Computed values

* Ti6NiAl [#200]: optPBE-vdW D(E) averaged from about 0.2 eV below to about 0.2 eV above EF 1.444 states/eV per atom
* Nb2FeZn [#123]: hybrid DFT (HSE06) (remark: doubtful: it includes the strain energy of another functional's geometry) enthalpy of formation 0.31 eV/atom
* Ni4Re [I4/m]: PET-OMat-S (machine-learned potential) polycrystalline shear modulus in the Voigt-Reuss-Hill approximation 106.9 GPa, Young's modulus (Voigt–Reuss–Hill average) 278.6 GPa, C11 344.7 GPa, C12 169.1 GPa, C13 194.7 GPa, C33 316.4 GPa
* NiGe3S4 [#47]: MS2 net magnetization 0.22 μ_B/atom
* SnMoS4, sheet, +3.2% biaxial strain in its plane: DFT (PBEsol) ionization energy 6.15 eV
* C5H9F4Hg2NO2 [#1]: rVV10 (remark: doubtful: two programs disagree under rVV10) harmonic mean of the directional hole effective masses 7.833 m_0
* ordered MgP0.5As1.5 [#36]: DFT (PBEsol) transverse sound velocity vt of the polycrystalline aggregate 2.233 km s⁻¹, Debye temperature derived from elastic moduli 258.3 K
* Cs2SCl2Br4 [#139]: hybrid DFT (HSE06) computed band gap 2.59 eV